Computed values

the reaction Ir(acac)(CO)2* + O* → Ir(CO)2* + CH3C(O)2CHC(CH3)O* on Ir(111) precovered with 7.4 O per nm² (1.61 nm² cell, acac: acetylacetonate) was studied in harmonic transition-state theory on rev-vdW-DF2 (remark: this method missed its lab check on clean surfaces' barriers; the barrier may be far too high, as the path may not begin at the reactant's lowest pose; the barrier may be too low, as DFT didn't follow the whole path; DFT didn't follow the whole path; may be too fast, as any rise to the separated fragments isn't counted), where its log10 of the forward rate constant in s⁻¹ at 200 °C, per site at unit coverages equals -16.3, its log10 of the forward rate constant in s⁻¹ at 300 °C, per site at unit coverages equals -11.3 and its log10 of the forward rate constant in s⁻¹ at 400 °C, per site at unit coverages equals -7.8.

Within harmonic transition-state theory on r²SCAN+rVV10//rev-vdW-DF2, the reaction RhCl(CO)2* + H* → Rh(CO)2* + HCl* on Rh(100) (remark: the same calculation in rev-vdW-DF2 missed its lab check on barriers; close to its periodic image, so may depend on the cell's size; the path's real top is probably higher; only an estimate, as no saddle converged; a reactant or product has no intact minimum) is found to have a log10 of the forward rate constant in s⁻¹ at 200 °C, per site at unit coverages of -4.0, a log10 of the forward rate constant in s⁻¹ at 300 °C, per site at unit coverages of -0.8 and a log10 of the forward rate constant in s⁻¹ at 400 °C, per site at unit coverages of 1.5.

Within harmonic transition-state theory on rev-vdW-DF2, the reaction Ru(cymene)(chd)* + O* → Ru(cyclo[C(CH(CH3)2)CHCHC(CH2)CHCH])(chd)* + OH* on Ru(0001) precovered with 5.0 O per nm² (1.59 nm² cell, chd: 1,3-cyclohexadiene, cymene: p-cymene) (remark: this method missed its lab check on clean surfaces' barriers; may be too fast, as any rise to the separated fragments isn't counted) is found to have a log10 of the forward rate constant in s⁻¹ at 200 °C, per site at unit coverages of 0.4, a log10 of the forward rate constant in s⁻¹ at 300 °C, per site at unit coverages of 2.6 and a log10 of the forward rate constant in s⁻¹ at 400 °C, per site at unit coverages of 4.1.

Within harmonic transition-state theory on rev-vdW-DF2, HI* → H* + I* on Br-precovered Mo(110) (6.2 Br/nm²) (1.12 nm² cell) (remark: this method missed its lab check on clean surfaces' barriers; the saddle is mainly another motion than the bond's breaking) is found to have a log10(kf/s⁻¹) at 200 °C of 11.9, a log10(kf/s⁻¹) at 300 °C of 12.2, a log10(kf/s⁻¹) at 400 °C of 12.4 and a log10(k_rev/s⁻¹) at 300 °C, per site at unit coverages of -6.2.

the reaction AlCpCl2* → AlCl2* + (Cp)* on Al/Cu-terminated θ-CuAl2(101) was studied in harmonic transition-state theory on optB88-vdW//rev-vdW-DF2 (remark: the same calculation in rev-vdW-DF2 missed its lab check on barriers), where its log10(kf/s⁻¹) at 200 °C equals 6.4, its log10(kf/s⁻¹) at 300 °C equals 7.5, its log10(kf/s⁻¹) at 400 °C equals 8.3, its log10(k_rev/s⁻¹) at 300 °C, per site at unit coverages equals 9.2 and its log10 of the probability of reaction per surface impingement from the gas at 300 °C equals 0.0.